First-principles data

| Formula | Case | Method | Remark | Result |
|---|---|---|---|---|
| bare GaN (10-10) substrate | surface N atom (bonded to 3 Ga, and to B of the adsorbate; level with the adsorbate-free surface's top heavy atom) beside intact adsorbed BF3, coverage 1.01 per nm² | r²SCAN on r²SCAN+rVV10 geometries | partly dissociated, with a bond stretched by over 18% | ground-state q_Bader(N) -1.74 e; Bader charge of N with the core hole (hole charge included) -1.43 e |
| O-enriched TiN(001)/monoclinic ZrO2(010)/TiN(001) heterostructure (O excess of 5.5 nm⁻²) | N atom (bonded to 5 Ti at 2.00 to 2.33 Å; 2.9 Å from the defect's centre; in the electrode's outer plane) at interstitial Cl (2.3 Å into the monoclinic ZrO2(010) from the electrode's outer plane) in a stack | r2SCAN | one small model of the interface | q_Bader(N) in the ground state -1.62 e |